* CaPtGe (Pnma): r²SCAN formation energy -0.99 eV/atom
* ZnAl2GeN4 (Pmn21): r²SCAN least principal strain coefficient in a field along the polar axis -1.6 pC/N, largest coupling of a shear thickness vibration 3.0 %, largest transverse coefficient e31,f of a clamped film 0.72 C/m², largest harvesting figure e31,f²/ε 5.9 GPa
* LuPd2Si(101) surface (Pnma): r²SCAN work function 3.35 eV
* Fe12As5 (R32): r²SCAN+rVV10 computed band gap 0.00 eV